DFT results

Formula	Symmetry	Case	Functional	Remark	Formation energy [eV]
CsRbAg₂HfSe₄	#3	neutral Cs vacancy, 36-site supercell, all Δμ = 0 relative to the elemental phases	mBEEF	doubtful: it includes the strain energy of another functional's geometry	3.14
MgCdSTe	#25	neutral Cd vacancy, 32-site supercell, all Δμ = 0 relative to the elemental phases	DFT (LDA)	-	2.83
Ni₉InSn₂	#123	neutral Ni vacancy (site 3 of 4), 48-site supercell, all Δμ = 0 relative to the elemental phases	SOGGA	doubtful: it includes the strain energy of another functional's geometry	1.32
In₂GaAlO₆	#1	neutral O vacancy (next to 1 Al and 2 Ga), 30-site supercell, all Δμ = 0 relative to the elemental phases	DFT (r2SCAN)	-	4.73
Pd₁₂Ag₃Cu	#123	neutral Ag vacancy (site 1 of 2), 32-site supercell, all Δμ = 0 relative to the elemental phases	DFT-PBEsol	-	1.64
Zr₃Pd₄Sb₄	#1	neutral Pd vacancy (site 3 of 4), 33-site supercell, all Δμ = 0 relative to the elemental phases	r2SCAN+SOC	doubtful: it includes the strain energy of another functional's geometry	1.31
Sr₂Cu₄SnGe₃	#115	neutral Sr vacancy, 30-site supercell, all Δμ = 0 relative to the elemental phases	PET-OMat-S (machine-learned potential)	-	3.29
ScMoB₂	#38	neutral Mo vacancy, 28-site supercell, all Δμ = 0 relative to the elemental phases	r2SCAN+SOC	-	4.10
In₂Ga₂Se₃Te	-	neutral Se vacancy (site 3 of 3) in a sheet, 32-site supercell, all Δμ = 0 relative to the elemental phases	DFT (r2SCAN)	-	2.38
CaPt₃P	#6	neutral Ca vacancy, 30-site supercell, all Δμ = 0 relative to the elemental phases	DFT-PBEsol	-	3.67
LaScNi₂Ga₂	#164	neutral Ga-on-Sc antisite defect, 24-site supercell, all Δμ = 0 relative to the elemental phases	DFT-PBEsol	-	1.11
Hf₂TiV₂Se₁₀	#164	neutral Li interstitial defect, 45-site supercell, all Δμ = 0 relative to the elemental phases	r2SCAN+D3(BJ)	doubtful: it includes the strain energy of another functional's geometry	-2.04